crystal  symmetry  method  result
copper cobalt oxide (Cu2CoO3)  Pmmn  r2SCAN+U  largest atomic moment 2.56 μB; magnetisation 0.00 T; lead of parallel spins over the best other order -78 meV per magnetic atom
Sr2GeS4  Ama2  r²SCAN  bulk modulus 37 GPa